{"compound": "TiNb2Ta2C5", "space_group": "R3m, rhombohedral", "system": "neutral missing carbon atom (v_C) (next to 3 Nb and 3 Ti), 40-atom supercell", "method": "r2SCAN+rVV10+SOC", "DOS within ~0.4 eV of E_F [states/eV per atom]": 0.331}
{"compound": "Ga2ZnPdSc4(11-20) surface", "space_group": "R-3m, rhombohedral", "system": "9.3-Å-thick slab", "method": "DFT-HSE06", "remark": "doubtful: it includes the strain energy of another functional's geometry", "surface energy [J m⁻²]": 1.37}
{"compound": "CoSc4Sb(010) surface", "space_group": "C2/c, monoclinic", "system": "12.2-Å-thick slab", "method": "DFT-PBEsol", "surface energy [J m⁻²]": 0.90}
{"compound": "Tl2ReBr6", "space_group": "C2/m", "system": "sheet, 2 layers", "method": "r2SCAN+rVV10", "remark": "not the ground state", "energy of cleavage [J m⁻²]": 0.23}
{"compound": "TiNb4C4", "space_group": "I4/m", "system": "(001) surface, 8.9 Å film", "method": "MACE-MPA-0 (machine-learned potential)", "surface energy [J m⁻²]": 1.98}
{"compound": "NbAlSrO5", "space_group": "C2/c, monoclinic", "system": "titanium substitutional on niobium (Ti_Nb), 1/4 substitution", "method": "TM", "remark": "doubtful: it includes the strain energy of another functional's geometry", "substitution energy [eV]": 1.57}
{"compound": "AlZn3Y4", "space_group": "Pmmm, orthorhombic", "system": "neutral missing yttrium atom (v_Y) (next to 2 Al and 6 Zn), 32-atom cell, chemical potentials of the pure elements", "method": "SevenNet-l3i5 (machine-learned potential)", "remark": "doubtful: the cell, or its vacuum, may be too small for this result", "ΔE_f [eV]": 1.55}
{"compound": "W2Nb2S5Se3", "space_group": "Pm, monoclinic", "method": "HSE06+D3(BJ)", "DOS within ~0.4 eV of E_F [states/eV per atom]": 0.351}
{"compound": "Bi2Ba5O2(001) surface", "space_group": "C2/m, monoclinic", "system": "15.5-Å-thick slab", "method": "DFT-PBEsol", "IP [eV]": 2.64}
{"compound": "τ-Al3Co20B6", "system": "sulfur substitutional on boron (S_B), 1/6 substitution", "method": "PBEsol+SOC", "DOS within ~0.4 eV of E_F [states/eV per atom]": 1.077, "net magnetic moment of the simulation cell (spin only) [Bohr magnetons]": 15.46, "largest on-site spin moment [Bohr magnetons]": 1.141, "largest single-atom μ_orb (magnitude) [Bohr magnetons]": 0.056}
{"compound": "PtZnCaGe2(100) surface", "space_group": "I-4m2, tetragonal", "system": "8.3-Å-thick slab", "method": "DFT-HSE06", "electron work function [eV]": 3.99}
{"compound": "Zn6CdS7", "space_group": "R3m, rhombohedral", "system": "bismuth substitutional on zinc (Bi_Zn) (site 2 of 6), 1/18 substitution", "method": "DFT-HSE06", "remark": "doubtful", "theoretical widest band gap in the vicinity of the Fermi level [eV]": 1.251}
{"compound": "Nb2Co3Ge", "space_group": "P63/mmc", "method": "DFT (LDA)", "theoretical energy gap [eV]": 0.00}
{"compound": "Ta2NiGe", "space_group": "P21/m", "system": "(010) surface, 7.2 Å film", "method": "DFT-r2SCAN", "surface energy [J m⁻²]": 2.66}
{"compound": "Pt3Ru3MoTa", "space_group": "P-6m2, hexagonal", "system": "palladium substitutional on platinum (Pd_Pt), 1/9 substitution", "method": "TM", "DOS within ~0.4 eV of E_F [states/eV per atom]": 0.629}
{"compound": "ErPdGa", "space_group": "Pnma", "method": "DFT-PBEsol", "DOS within ~0.4 eV of E_F [states/eV per atom]": 1.979, "spin polarization around the Fermi energy [%]": -74.82, "largest on-site spin moment [Bohr magnetons]": 2.532}